Simulation summary

* NbNiO₄ (P2/c, No. 13): r²SCAN+U volume 10.4 Å³/atom